Calculated properties

At the r²SCAN level, Ag16 Au1 Ge7 Hg8 S32 [P1] shows a theoretical density of 5.68 g/cc, an energy above the lowest-energy combination of other phases of 32 meV per atom, a cohesive energy of 2.98 eV per atom and a D(E_F) of 0.00 per eV per atom.